DFT results

* rhombohedral TlSnF₇ (space group R3): optB86b-vdW volume per atom 14.1 Å³/atom